DFT results

crystal  space group  system  theory  remark  lowest principal value of the saddle's elastic dipole less the ground state's orientation average (positive if it expands the crystal) [eV]  middle principal value of the saddle's elastic dipole less the ground state's orientation average (positive if it expands the crystal) [eV]  highest principal value of the saddle's elastic dipole less the ground state's orientation average (positive if it expands the crystal) [eV]
zinc-blende GaAs  F-43m  Br migration by the interstitial mechanism, path: the lowest for long-range travel, charge +1  HSE06  the same calculation in r2SCAN missed its lab check  -0.4  0.0  7.1
boron nitride  F-43m, no. 216  interstitial Be (Be_{i}) diffusion, path: the lowest for long-range travel, charge +2  PBEsol  not checked against measurements  -4.5  5.7  5.7
θ-tantalum(III) nitride  -  Ta-vacancy-assisted migration of Ta-site vanadium, path: the lowest for long-range travel within one plane  r2SCAN  not checked against measurements  0.6  2.7  17.8
hafnium(IV) silicate  I4_1/amd, no. 141  O-vacancy-assisted migration of O-site S, path: the lowest for long-range travel, charge 0  DD-r2SCAN  not checked against measurements  -11.3  -1.2  25.8
α-titanium  P6_3/mmc, no. 194  Ti-vacancy-assisted migration of Ti-site Cr, path: the lowest for long-range travel within one plane  PBEsol  a rival form or path lies close; this method missed its lab check  -2.4  0.8  3.8
zinc-blende GaSb  F-43m  Cu migration by the interstitial mechanism, path: the lowest for long-range travel, charge +1  r2SCAN  a rival form or path lies close; not checked against measurements  -1.6  -1.4  -1.1
gallium monophosphide  -  interstitial Ca (Ca_{i}) diffusion, path: the lowest for long-range travel, charge +2  PBEsol  not checked against measurements  -7.0  8.3  8.3
cubic boron monoarsenide  F-43m, no. 216  interstitial Ar (Ar_{i}) diffusion, path: the lowest for long-range travel, charge 0  PBEsol  not checked against measurements  -3.9  -2.5  17.9